Simulation summary

With HSE06, we obtain for Sr₄CaO₅ (P6₃/mmc) a theoretical bandgap of 4.70 eV.

With r2SCAN+U, we obtain for the (10-14) surface of Cr3VO6 (R-3) an E_surf of 1.58 J/m².

With r2SCAN, we obtain for Ce₂Ta₄C₅ (C2/m) a ΔH_f of -0.63 eV atom⁻¹.

Calculations on the NbCu₂Au₁₅In₂ (301̄) surface (Pm) with r2SCAN yield an E_surf of 0.94 J/m².

Calculations on the Na₃RhAu₂Sn₃ (112̄0) surface (P6̄2m) with r2SCAN yield an E_surf of 0.65 J/m².

With r2SCAN, from the Fermi surface, we obtain for Ta2NiAl3 (R-3m) an average plasma frequency of 3.53 eV.

With r2SCAN, we obtain for the Li₂₃Nb₈O₃₂ (010) surface (Cm) (on: anion) a H adsorption energy at an anion site of -2.73 eV.

Calculations on Ag₁₂Mo₄O₁₇ (R3̄m) with r2SCAN+U yield a V/N of 14.9 Å³ per atom.

Calculations on Ca7Cu17O24 (Pmm2) with a search for hops corrected in HSE06 (with a learned potential, which alone relaxed some or all structures) yield a HSE06 migration energy for vacancy-mediated O diffusion along the most favorable pathway of 1.02 eV.

With r2SCAN+rVV10, we obtain for Na2Ba4C12H7 (P-3m1) a V/N of 14.2 Å³ per atom.

Calculations on ThFe₂SiC (Cmcm) with r2SCAN yield a maximum local magnetic moment of 2.26 μ_B, a saturation magnetic polarisation J_s of 0.00 T, an absolute spin polarisation at the Fermi level of 0.00 % and an energy gain of the FM state over the most stable alternative spin configuration of -151 meV per magnetic atom.

With PBE0, we obtain for K₄RuSb₃F₂₄ (Pmmm) a V/N of 17.4 Å³ per atom.

With r2SCAN, we obtain for Hg₃Ga₂S₆ (Fdd2) (no spin) a V/N of 23.5 Å³ per atom.

Calculations on CuTaO3 (C2/m) with r2SCAN+U+rVV10 yield a B_0 of 68 GPa.

With r2SCAN, we obtain for ScRhGe (Ima2) a density of 7.47 g/cm³, an E_hull (compound itself excluded from the hull) of -66 meV/atom, an E_coh of 5.51 eV atom⁻¹ and a D(E_F) of 0.44 per eV per atom.

With r2SCAN, we obtain for the (20-21) surface of PdW2N3 (P-6m2) an E_surf of 2.38 J/m².

Calculations on LaCo₄AlO₃N (P4mm) with r2SCAN yield a V/N of 11.4 Å³ per atom.

Calculations on Mg9PdSi10P20 (P1) with r2SCAN yield a modulus of rigidity of 37 GPa and a modulus of elasticity of 96 GPa.

With r2SCAN, we obtain for a neutral Ga vacancy (V_Ga) in Ga₂CrS₄ (I4̄) (Ga-rich) an E_form of 3.20 eV.

With r2SCAN+rVV10, we obtain for K3Mg2Cl7 (I4/mmm) a density of 2.25 g/cm³, an E_hull (compound itself excluded from the hull) of 16 meV/atom and an E_coh of 3.58 eV atom⁻¹.

With r2SCAN+rVV10, we obtain for BaLaHOF₂ (R3̄m) a modulus of rigidity of 35 GPa and a modulus of elasticity of 91 GPa.

With learned potential, on a structure that it relaxed and DFT didn't, we obtain for the TiTaReAg (001) surface (P4/nmm) an E_ads of CO (MLIP energy and geometry, no DFT relaxation) of -0.44 eV.

With r2SCAN+rVV10, we obtain for Mg₂HfO₄ (P4₁22) a ΔH_f of -3.32 eV atom⁻¹.

With r2SCAN, we obtain for Zn₄TiW₃O₁₂ (Cm) a magnetic moment of 0.00 μ_B/atom.